cobalt aluminide, (110)-oriented film, about 10 Å thick / r²SCAN+rVV10 / density of electronic states g(E) within roughly 0.2 eV on either side of the Fermi level: 0.542 states/eV per atom
Cs2ZrPAs (space group Immm) / DFT-PBE / density of electronic states g(E) within roughly 0.2 eV on either side of the Fermi level: 1.139 states/eV per atom
monoclinic WNbS2Se2 (space group Cm) / rev-vdW-DF2 / density of electronic states g(E) within roughly 0.2 eV on either side of the Fermi level: 0.499 states/eV per atom
orthorhombic Al4CuPt (space group Cmme), (110)-oriented surface, 6.6 Å film / DFT-PBE / density of electronic states g(E) within roughly 0.2 eV on either side of the Fermi level: 0.376 states/eV per atom
tetragonal NiCoFe2 (space group P4/mmm), (110)-oriented surface, 6.0 Å film / BLYP / density of electronic states g(E) within roughly 0.2 eV on either side of the Fermi level: 0.918 states/eV per atom / spin polarization around the Fermi energy: -71.17 % / largest atomic spin magnetic moment: 2.870 μ_B
monoclinic W4Ti (space group C2/m), (100)-oriented surface, 12.8 Å film / DFT-PBEsol / density of electronic states g(E) within roughly 0.2 eV on either side of the Fermi level: 0.684 states/eV per atom
orthorhombic Ag2Mg (space group Immm), (001)-oriented surface, 13.3 Å film / DFT-PBE / density of electronic states g(E) within roughly 0.2 eV on either side of the Fermi level: 0.291 states/eV per atom
AlTi2C MAX phase, (11-20)-oriented surface, 7.6 Å film / DFT-PBEsol / density of electronic states g(E) within roughly 0.2 eV on either side of the Fermi level: 0.806 states/eV per atom
orthorhombic AuZnGe2 (space group Pmn2_1), (100)-oriented surface, 8.0 Å film / DFT-PBE / density of electronic states g(E) within roughly 0.2 eV on either side of the Fermi level: 0.336 states/eV per atom
orthorhombic ordered CuHg0.5Zn0.5 (space group Pmmm), (110)-oriented surface, 4.3 Å film / DFT-PBE / density of electronic states g(E) within roughly 0.2 eV on either side of the Fermi level: 0.431 states/eV per atom
monoclinic Sn4Ni3 (space group C2/m), (001)-oriented surface, 10.0 Å film / DFT-PBEsol / density of electronic states g(E) within roughly 0.2 eV on either side of the Fermi level: 0.582 states/eV per atom
rhombohedral dicalcium nitride (space group R-3m) / r²SCAN+D4 / density of electronic states g(E) within roughly 0.2 eV on either side of the Fermi level: 0.270 states/eV per atom / Fermi velocity averaged over the Fermi surface: 5.139 10⁵ m/s